Computed values

Q: What does DFT (r2SCAN) give for Y5TaNbO12 in C2?
A: The electronic density of states near the Fermi level (within about 0.4 eV) is 0.078 states/eV per atom and the mixing enthalpy with respect to C2/m Y₅Nb₂O₁₂ and C2/m Y₅Ta₂O₁₂ is -2.230 meV/atom.

Task: estimate the DFT-PBEsol result for a Pt dopant on a Ni site in hexagonal Ni₃N (on 1 of 18 sublattice sites).
Answer: electronic density of states near the Fermi level (within about 0.4 eV) 0.695 states/eV per atom

Task: estimate the OFR2 result for a neutral Mg antisite on the Ag site in Ca₃Mg₂Ag in P4/mmm (24 atoms per supercell).
Answer: electronic density of states near the Fermi level (within about 0.4 eV) 0.785 states/eV per atom

Task: estimate the rVV10 result for VNi12Ga3 in P4/mmm.
Answer: electronic density of states near the Fermi level (within about 0.4 eV) 0.857 states/eV per atom, spin polarization P close to the Fermi level -14.37 % and largest local spin magnetic moment μ_spin 0.266 μ_B

Q: What does vdW-DF3-opt1 give for As substituting for Nb in D022 NbAl3 in I4/mmm (11.1% As)?
A: The electronic density of states near the Fermi level (within about 0.4 eV) is 0.228 states/eV per atom.

Task: estimate the hybrid DFT (HSE06) result for a neutral missing In atom (next to 2 Hf, 4 In and 6 Ti) in HfTi₅In₆ in Immm (36 atoms per supercell).
Answer: electronic density of states near the Fermi level (within about 0.4 eV) 0.560 states/eV per atom

Q: What does HSE12s give for a vanadium dopant on a Ti site in TiNbSi₂As₂ in P4mm (on 1 of 4 sublattice sites)?
A: The electronic density of states near the Fermi level (within about 0.4 eV) is 0.230 states/eV per atom.

Task: estimate the hybrid DFT (HSE06) result for In₂BiSe₄ in Imma.
Answer: electronic density of states near the Fermi level (within about 0.4 eV) 0.228 states/eV per atom

Task: estimate the hybrid DFT (HSE06) result for a Ga dopant on a Si site in Co₃Al₃Si in R3̄m (on 1 of 4 sublattice sites).
Answer: electronic density of states near the Fermi level (within about 0.4 eV) 0.260 states/eV per atom, spin polarization P close to the Fermi level 22.91 % and largest local spin magnetic moment μ_spin 0.697 μ_B

Q: What does DFT (r2SCAN) give for Ni₃AgAl₄ in Im3̄m?
A: The electronic density of states near the Fermi level (within about 0.4 eV) is 0.361 states/eV per atom and the mixing enthalpy with respect to Pm3̄m NiAl and Pm3̄m AgAl is 61.15 meV/atom.

Task: estimate the HISS result for a neutral missing H atom (9-fold site) in hexagonal GdH₃ in P3̄c1 (24 atoms per supercell).
Answer: electronic density of states near the Fermi level (within about 0.4 eV) 0.024 states/eV per atom, total magnetic moment per cell 43 μ_B and largest local spin magnetic moment μ_spin 6.952 μ_B

Task: estimate the optB88-vdW result for K₂HfTaO₆ in Fm3̄m.
Answer: electronic density of states near the Fermi level (within about 0.4 eV) 0.473 states/eV per atom